Ti diffusing along the Σ11 (113)[1-10] STGB of fcc Ir by RPBE (remark: the same calculation in r2SCAN missed its lab check) => migration barrier of the pair of substitutional Ti and a vacancy on Ir sites (along [1-10]) 1.31 eV, migration barrier of the pair of substitutional Ti and a vacancy on Ir sites (along [33-2]) 2.31 eV